Calculations on HfZr3Sb4 (space group P3m1) with r2SCAN yield a CIELAB lightness of 71, an a* of 2, a CIE b* of 0.00 and a colour coordinate C* (CIELAB) of 2.
Calculations on MgSm2Ge2 (space group P4/mbm) with r2SCAN yield a CIELAB lightness of 74, an a* of -1, a CIE b* of 0.00 and a colour coordinate C* (CIELAB) of 1.
Calculations on Ir3Ca3Ge8 (space group C2/m) with r2SCAN yield a CIELAB lightness of 78, an a* of 1, a CIE b* of 2 and a colour coordinate C* (CIELAB) of 2.
Calculations on NiSi (space group C2/m) with r2SCAN yield a CIELAB lightness of 75, an a* of -1, a CIE b* of 2 and a colour coordinate C* (CIELAB) of 3.
With r2SCAN, we obtain for L12 GaFe3 (space group Pm-3m) a CIELAB lightness of 85, an a* of 2, a CIE b* of 8 and a colour coordinate C* (CIELAB) of 8.
With r2SCAN, we obtain for RhNi4Ti (space group P6/mmm) a CIELAB lightness of 85, an a* of 1, a CIE b* of 0.00 and a colour coordinate C* (CIELAB) of 1.
With r2SCAN, we obtain for RhZrHf (space group P4/nmm) a CIELAB lightness of 81, an a* of -3, a CIE b* of 6 and a colour coordinate C* (CIELAB) of 7.
Calculations on Sn3PtCa4 (space group Pmm2) with r2SCAN yield a CIELAB lightness of 73, an a* of -2, a CIE b* of 6 and a colour coordinate C* (CIELAB) of 6.
With r2SCAN, we obtain for SrNi2Si (space group P63/mmc) a CIELAB lightness of 74, an a* of -2, a CIE b* of 0.00 and a colour coordinate C* (CIELAB) of 2.
Calculations on GaZr5 (space group Cmmm) with r2SCAN yield a CIELAB lightness of 81, an a* of 2, a CIE b* of 3 and a colour coordinate C* (CIELAB) of 4.
Calculations on CeRh2B2C (space group I4/mmm) with r2SCAN yield a CIELAB lightness of 79, an a* of 0.00, a CIE b* of 6 and a colour coordinate C* (CIELAB) of 6.
With r2SCAN+rVV10, we obtain for Ba3TlI2 (space group Immm) a CIELAB lightness of 60, an a* of 1, a CIE b* of 13 and a colour coordinate C* (CIELAB) of 13.
With r2SCAN, we obtain for Zr6NiN4 (space group Cmcm) a CIELAB lightness of 79, an a* of 0.00, a CIE b* of 9 and a colour coordinate C* (CIELAB) of 9.
Calculations on SnY3Te2 (space group C2/c) with r2SCAN+rVV10 yield a CIELAB lightness of 67, an a* of -2, a CIE b* of 1 and a colour coordinate C* (CIELAB) of 2.
With r2SCAN, we obtain for Ir8La3Sr (space group R3m) a CIELAB lightness of 86, an a* of 0.00, a CIE b* of 11 and a colour coordinate C* (CIELAB) of 11.
With r2SCAN, we obtain for Mg2Rh4InSn (space group P4/mmm) a CIELAB lightness of 78, an a* of -2, a CIE b* of 5 and a colour coordinate C* (CIELAB) of 6.